| compound | space group | case | functional | remark | result |
|---|---|---|---|---|---|
| uncovered (0001) face of ruthenium | - | band of the Mo-O stretch of O bonded to Mo and Ru (one mode per cell) at the reacting site after the step MoO2Cl* → MoO2* + Cl* (earlier: MoO2Cl2 dissociates at its bond to Cl), 1.0 nm² cell | GGA-PBEsol | such values missed their lab check in r2SCAN+rVV10; the product may have lower forms | harmonic wavenumber 742 cm-1 |
| α-Al2O3 | R-3c | Ca on Al's site next to Ga on Al's site, charge 0, spin 1/2, about C1 symmetry, nucleus: Al with 6 O at 1.84 to 1.95 Å, 1.95 Å from the atom with the most spin | DD-PBE0 on HSE06 geometries | the isotropic part lacks core polarization | isotropic ²⁷Al hyperfine coupling a -11.9 MHz; axial ²⁷Al hyperfine coupling b (A∥ = a + 2b) 2.27 MHz |
| gaseous Cu(acac)(CH3) | - | acac: acetylacetonate | ωB97M-V//ωB97X-D3(BJ) | - | ground-state spin multiplicity 2 |
| α-cristobalite SiO2(101) with 4.9 single silanols per nm² | - | reaction O-AlMe2* + iPrOH → O-AlMe(OiPr)* + CH4 (co-reactant's ligand exchange; following O-H* + AlMe3 → O-AlMe2* + CH4; the grafted Al is bonded to one O and one OH of the surface), 1.63 nm² cell | transition-state theory on HSE06-D3(BJ)//r2SCAN+rVV10 | r2SCAN+rVV10 missed its lab check on barriers | log10 of the rate constant of crossing the barrier in s⁻¹ (from the adsorbed state, 100 °C) 1.8; log10 of the rate constant of crossing the barrier in s⁻¹ (from the adsorbed state, 200 °C) 4.1; log10 of the rate constant of crossing the barrier in s⁻¹ (from the adsorbed state, 300 °C) 5.6; log10 of the rate constant of crossing the barrier in s⁻¹ (from the adsorbed state, 400 °C) 6.7 |
| freestanding (101)-oriented HfO2 thin film 8 cation layers thick, cut from the ferroelectric orthorhombic Pca2_1 phase | - | polar axis c, at -1.5% biaxial strain, with 1 × (OH⁻ added on the positive face and H⁺ added on the negative face) per 35 Å² cell | HSE06 on r2SCAN+rVV10 geometries | not checked against measurements; the bare film is only metastable | energy change from the bare film (per pair of charges put on the faces, taking up H2O, negative if favorable) -3.406 eV |
| MgAl2O4 spinel | Fd-3m | interstitial Ag, in the growth that favours it most, with chemical potentials relative to the elements of 0 eV for Ag | r2SCAN with HSE06 band edges | a lower state may be missing; not checked against measurements | formation energy with Fermi level at valence band top (charge +2) 1.30 eV; formation energy with Fermi level at valence band top (charge +1) 3.01 eV; formation energy with Fermi level at valence band top (charge -1) 15.85 eV; formation energy with Fermi level in mid gap 6.60 eV |
| elementary step H2O* → OH* + H* on the Si-precovered (15.8 per nm²) Si-terminated PtSi(011) surface, axes b < a < c | - | 1.58 nm² cell | RPBE//rev-vdW-DF2 | not checked against measurements; the surface itself rearranges; the layer rearranges into a lower form than its reference; an adsorbed state may be short-lived; the search may have missed a lower arrangement of the layer | reaction energy (each species adsorbed separately) -1.55 eV |
| gas-phase abstraction from Ta(CH3O)5 by atomic chlorine to form Ta(CH3O)4(HCHO) and HCl | - | - | collision theory for hard spheres 5 Å across | not checked against measurements; no saddle was found, and the real rate may be far lower | log10 of an upper bound on the rate constant in cm³ molecule⁻¹ s⁻¹ (100 °C, high-pressure limit) -9.4; log10 of an upper bound on the rate constant in cm³ molecule⁻¹ s⁻¹ (200 °C, high-pressure limit) -9.4; log10 of an upper bound on the rate constant in cm³ molecule⁻¹ s⁻¹ (300 °C, high-pressure limit) -9.3; log10 of an upper bound on the rate constant in cm³ molecule⁻¹ s⁻¹ (400 °C, high-pressure limit) -9.3 |
| surface reaction CH3CHCH_ads → CH3CCH_ads + H_ads on RuAl(110), Al/Ru termination | - | - | r2SCAN+rVV10//rev-vdW-DF2 | not checked against measurements; the slab's lower magnetic state isn't used | reaction energy (each species adsorbed separately) -0.94 eV |
| C2H5-precovered (5.0 nm⁻²), Al-terminated Al3Ta(110) with adsorbed TaF5 | - | 1.4 nm² cell | RPBE//rev-vdW-DF2 | the same calculation in rev-vdW-DF2 missed its lab check on clean surfaces; the layer rearranges into a higher form than its reference, and a lower one may exist | adsorption energy (negative if bound) 1.24 eV; change in adsorption energy from the clean surface (positive if weaker) 2.12 eV |
| RuSi | Pm-3m, #221 | copper diffusion by exchange with a vacancy, on Ru's site, paired with a vacancy of Ru | optB86b-vdW on r2SCAN geometries | not checked against measurements; an upper bound; activation energies built on it missed their lab check | migration barrier (in all three dimensions) 3.38 eV; top of the highest hop in which the guest moves (above the lowest guest-vacancy pair) 1.72 eV |
| wet-chemical oxidation by H2O2 of the Si-C bond of SiF3-CH2SiH3, a molecular cluster representing SiC or SiCO, in water | - | 3 further explicit waters, etchant at 1 mol/L, multistep oxidation | LC-ωPBE-D3(BJ)/SMD//B3LYP-D4 | this method missed its lab check; in ωB97M-V/SMD it lies below a neighboring minimum, so is no barrier from that side | Gibbs energy of the first transition state relative to the separated reactants (Si-O forms and H transfer, 25 °C) 45.1 kJ/mol |